Calculated properties

Compound & Space group & Case & Theory & Remark & Result \\
\hline
LaYSbC$_2$ & I4mm & with the lattice vectors of LaYSbO$_2$ & LDA & - & mean density of states in a window of roughly ±0.2 eV centred on E$_F$ 0.930 states/eV per atom \\
SrMgLa$_2$ & Pmm2 & - & LDA & - & mean density of states in a window of roughly ±0.2 eV centred on E$_F$ 1.118 states/eV per atom; ⟨v$_F$⟩ 2.850 10⁵ m/s \\
Mn3Si2Al & Cmmm & on the lattice of Mn3Ga2Al & HSE06 & - & mean density of states in a window of roughly ±0.2 eV centred on E$_F$ 0.472 states/eV per atom; spin polarisation of the electronic states near the Fermi level -40.74 %; largest local spin magnetic moment μ$_{spin}$ 4.239 Bohr magnetons \\
MoCoRh$_5$Al & Pmmm & - & HSEsol & - & mean density of states in a window of roughly ±0.2 eV centred on E$_F$ 0.361 states/eV per atom \\
YRuAl & P-6m2 & - & r²SCAN+SOC & - & mean density of states in a window of roughly ±0.2 eV centred on E$_F$ 0.594 states/eV per atom; ⟨v$_F$⟩ 5.019 10⁵ m/s \\
Zr$_2$PtPdAl$_2$ & P-6m2 & with the lattice vectors of Zr$_2$PtPdGa$_2$ & PBEsol & - & mean density of states in a window of roughly ±0.2 eV centred on E$_F$ 0.610 states/eV per atom; unscreened plasma energy averaged over polarisation directions 5.133 eV; in-plane Drude plasma frequency 3.517 eV; Drude plasma energy ħω_p along the c axis 7.370 eV; bulk resistivity × MFP, directional mean 10.09 10⁻¹⁶ Ω m²; in-plane ρλ product 20.59 10⁻¹⁶ Ω m² \\
NbPt3 & Pm-3m & -0.5% biaxial strain in the (001) plane & r²SCAN & - & mean density of states in a window of roughly ±0.2 eV centred on E$_F$ 1.275 states/eV per atom; ⟨v$_F$⟩ 2.548 10⁵ m/s; ΔE vs. the undeformed cell 0.747 meV per atom; ⟨σ$_∥$⟩ (tension positive) -1.609 GPa \\
AlBNP & Pmm2 & - & HISS+SOC & - & mean density of states in a window of roughly ±0.2 eV centred on E$_F$ 0.131 states/eV per atom \\
ScZr$_3$ & Pmm2 & with the lattice vectors of YZr$_3$ & sX-LDA & doubtful: the average over energy may be far from the value at the Fermi level itself, and can even change the other way & mean density of states in a window of roughly ±0.2 eV centred on E$_F$ 0.777 states/eV per atom; ⟨v$_F$⟩ 3.014 10⁵ m/s \\
AgYScAl & F-43m & with the lattice vectors of MgYScAl & WC & - & mean density of states in a window of roughly ±0.2 eV centred on E$_F$ 0.856 states/eV per atom; ⟨v$_F$⟩ 2.639 10⁵ m/s \\
PdTe$_5$ & P2/m & sheared by +5.4% between the [100] and [010] axes & BEEF-vdW & - & mean density of states in a window of roughly ±0.2 eV centred on E$_F$ 0.417 states/eV per atom; ΔE vs. the undeformed cell 4.949 meV per atom; shear stress 1.052 GPa \\
Mo4AlPt3 & Amm2 & - & HSE06 & - & mean density of states in a window of roughly ±0.2 eV centred on E$_F$ 0.428 states/eV per atom \\
NiAs-type SnCu & - & - & LDA & - & mean density of states in a window of roughly ±0.2 eV centred on E$_F$ 0.300 states/eV per atom; ⟨v$_F$⟩ 11.52 10⁵ m/s \\
Au2CdSnTe4 & I-42m & - & PBEsol & - & mean density of states in a window of roughly ±0.2 eV centred on E$_F$ 0.141 states/eV per atom \\
ZrSn$_2$CuN & P4/mmm & - & r²SCAN+SOC & doubtful & mean density of states in a window of roughly ±0.2 eV centred on E$_F$ 0.416 states/eV per atom \\
ordered Sn$_{0.25}$Si$_{0.25}$Ge$_{0.5}$ & R3m & +1.5% equibiaxial strain in (0001) & AM05 & - & mean density of states in a window of roughly ±0.2 eV centred on E$_F$ 0.050 states/eV per atom; ΔE vs. the undeformed cell 4.761 meV per atom; ⟨σ$_∥$⟩ (tension positive) 2.022 GPa \\